Simulation summary

r²SCAN gives V2W3Mo2 (space group No. 12) a reflectivity at 450 nm of 56 %, a reflectivity at 550 nm of 56 %, a reflectivity at 633 nm of 58 % and a reflectivity at 650 nm of 59 %.
r²SCAN predicts that Sr2Pt4ZnAl3 (space group No. 115) has a reflectivity at 450 nm of 54 %, a reflectivity at 550 nm of 66 %, a reflectivity at 633 nm of 67 % and a reflectivity at 650 nm of 66 %.
r²SCAN gives Zr4MnRu3 (space group No. 123) a reflectivity at 450 nm of 49 %, a reflectivity at 550 nm of 52 %, a reflectivity at 633 nm of 53 % and a reflectivity at 650 nm of 54 %.
r²SCAN predicts that Sc2Ni4ZnGa3 (space group P-4m2) has a reflectivity at 450 nm of 52 %, a reflectivity at 550 nm of 49 %, a reflectivity at 633 nm of 54 % and a reflectivity at 650 nm of 55 %.
r²SCAN gives Y2GaSnGe (space group No. 59) a reflectivity at 450 nm of 49 %, a reflectivity at 550 nm of 53 %, a reflectivity at 633 nm of 56 % and a reflectivity at 650 nm of 56 %.
r²SCAN predicts that Sr2Au4ZnSn3 (space group P-4m2) has a reflectivity at 450 nm of 50 %, a reflectivity at 550 nm of 64 %, a reflectivity at 633 nm of 58 % and a reflectivity at 650 nm of 57 %.
r2SCAN+rVV10 predicts that Cu2GeTe4 (space group No. 121) has a reflectivity at 450 nm of 28 %, a reflectivity at 550 nm of 20 %, a reflectivity at 633 nm of 26 % and a reflectivity at 650 nm of 27 %.
r²SCAN gives LaAg6Ga2 (space group No. 123) a reflectivity at 450 nm of 64 %, a reflectivity at 550 nm of 66 %, a reflectivity at 633 nm of 69 % and a reflectivity at 650 nm of 70 %.
r²SCAN predicts that ordered CaMg0.5Zn1.5Sn2 (space group No. 115) has a reflectivity at 450 nm of 60 %, a reflectivity at 550 nm of 57 %, a reflectivity at 633 nm of 51 % and a reflectivity at 650 nm of 51 %.
r²SCAN gives YCuZnSi2 (space group I-4m2) a reflectivity at 450 nm of 51 %, a reflectivity at 550 nm of 49 %, a reflectivity at 633 nm of 51 % and a reflectivity at 650 nm of 51 %.
r²SCAN gives ZrPd5 (space group Cmmm) a reflectivity at 450 nm of 60 %, a reflectivity at 550 nm of 59 %, a reflectivity at 633 nm of 54 % and a reflectivity at 650 nm of 54 %.
r²SCAN predicts that Ba3MgTe2O9 (space group No. 164) has a reflectivity at 450 nm of 10 %, a reflectivity at 550 nm of 7 %, a reflectivity at 633 nm of 11 % and a reflectivity at 650 nm of 15 %.
r²SCAN predicts that ordered Hf0.75Ti0.25As (space group No. 156) has a reflectivity at 450 nm of 39 %, a reflectivity at 550 nm of 46 %, a reflectivity at 633 nm of 52 % and a reflectivity at 650 nm of 53 %.
r²SCAN predicts that CaAu4Al8Si (space group No. 139) has a reflectivity at 450 nm of 45 %, a reflectivity at 550 nm of 36 %, a reflectivity at 633 nm of 35 % and a reflectivity at 650 nm of 40 %.
r²SCAN predicts that Mg3Rh2Pd (space group No. 123) has a reflectivity at 450 nm of 53 %, a reflectivity at 550 nm of 62 %, a reflectivity at 633 nm of 63 % and a reflectivity at 650 nm of 62 %.
r²SCAN predicts that TiAgB (space group No. 164) has a reflectivity at 450 nm of 36 %, a reflectivity at 550 nm of 46 %, a reflectivity at 633 nm of 57 % and a reflectivity at 650 nm of 60 %.